amorphous InGaZnO4, O atom (bonded to 2 In and 1 Ga; 3.82 Å from the defect) at interstitial H (charge -1; as H on metal; nearest metals Zn at 1.6 Å, Zn at 1.7 Å, Ga at 2.5 Å, Ga at 2.8 Å and In at 3.5 Å) | r2SCAN (remark: such values missed their lab check; a learned potential made the glass; usually not the lowest form at this charge; includes a lasting rearrangement of the glass) | ¹⁷O QCC (C_Q) 5.54 MHz | quadrupole asymmetry parameter η 0.59